| formula | symmetry | method | ε″ (interband, 0.5 eV) | ε″ (interband, 0.75 eV) | ε″ (interband, 1 eV) | ε″ (interband, 1.25 eV) | ε″ (interband, 1.5 eV) | ε″ (interband, 2 eV) |
|---|---|---|---|---|---|---|---|---|
| orthorhombic intermetallic Sc3Ir4Ga | Pmmm, #47 | DFT-r2SCAN | 85 | 80 | 55 | 42 | 27 | 15 |
| tetragonal SrMoNiP2 (strontium molybdenum nickel phosphide) | I-4m2, #119 | DFT-r2SCAN | 15 | 19 | 18 | 19 | 15 | 14 |